Computed values

PBEsol + Landauer transport gives W at the Σ9 (221)[1-10] symmetric tilt grain boundary in bcc Mo (substitutional at Mo site, 3.36 solute atoms/nm²) (remark: the same calculation in r2SCAN missed its lab check on pure metals' clean boundaries; the solute hardly binds there; the solute's site lies off the boundary plane; may not be converged) a ΔRA relative to the clean boundary of 0.001 fΩ m², an area-specific resistance of 0.846 fΩ m², an average probability of electron reflection of 51.2 % and an area-normalized Landauer conductance of 0.6044 ×10¹⁵ S/m².
PBEsol ΔSCF on r2SCAN+rVV10 geometries gives a C atom (bonded to N and 3 C; C-N 1.44 Å, C-C 1.53 to 1.54 Å) of intact adsorbed Mo(NtBu)2(NMe2)2 on amorphous Al2O3 with 7.2 OH groups/nm² (adsorbed at an areal density of 0.45/nm²) (remark: its lab check passed, but had no case like this; one small patch, and a learned potential made the glass; the surface is metastable, as it has a lower form; at best metastable, as a reacted form is lower; a bond of the surface opens) an E_B(C 1s) (adsorbate-free surface E_vac = 0, calibrated to one experimental line) of 291.82 eV.
HSE06 predicts that an interstitial Cr atom adjacent to substitutional Au (Cr_i–Au_Si) in diamond cubic silicon (space group Fd-3m) (charge +1, spin 1, about C3v symmetry, nucleus: Cr with 9 Si at 2.49 to 2.77 Å and 1 Au at 2.59 Å, part of the defect and with the most spin) (remark: not checked against measurements; may be spin-contaminated) has a chromium-53 nuclear quadrupole coupling constant (NQCC) of 0.23 MHz.
HSE06 (relaxed in HSE06) gives one Cl atom replacing one O atom in amorphous In-Zn oxide (In:Zn atomic ratio 2:1) (remark: a learned potential made the glass; not checked against measurements) a site-to-site standard deviation of the oxygen vacancy filling energy (from ½Cl2, charge +2 → +1, E_F at the conduction band minimum) of 1.09 eV.
r2SCAN+rVV10 on rev-vdW-DF2 geometries gives an ordered monolayer of the phosphonic acid C18H39O3P (R-PO(OH)2 → RPO3* + H2, R = octadecyl) on bare Co(0001) (3.17 molecules per nm², 1 per cell) (remark: not checked against measurements) a per-molecule reaction energy ΔE_r (from the uncoated surface and gaseous reactant, ΔE_r < 0 favorable) of -2.98 eV and a Φ_bare of 5.13 eV.
r²SCAN gives Au on Si's site in zinc-blende GeSi (space group F-43m) (ordered model, charge +1) (remark: rough, as its electronic state depends on the k-points) an off-center displacement of Au of 0.12 angstrom.
r2SCAN-D4/SMD//B3LYP-D4 with 12 explicit outer waters gives the aqueous equilibrium [Hf(C2H5NO2)(OH)2(H2O)3]²⁺ + C2H5NO2 ⇌ [Hf(C2H4NO2)(C2H5NO2)(OH)(H2O)3]²⁺ + H2O (ligand, in any protonation state: glycinate) (remark: not checked against measurements, and ωB97M-V/SMD's mean absolute error on binding constants is 2.5 log units) a log K_eq at 25 °C of -0.7.
r²SCAN gives interstitial Na at the ⟨a+c⟩ mixed TD in AlN (aluminum nitride) (space group P6_3mc) (Burgers vector b = 1/3⟨11-23⟩, ξ ∥ [0001], glide plane (1-100), most stable core structure found, defect spacing of 10.0 Å along the dislocation line) (remark: this method missed its lab check in Si; the core shifts or is rebuilt, so it depends on the defects' spacing; may not be converged with the cell's size) a dislocation binding energy for a Fermi level 0.9 eV above the valence band maximum, positive if attractive of 3.72 eV and a dislocation binding energy for a Fermi level 3.58 eV above the valence band maximum, positive if attractive of 6.67 eV.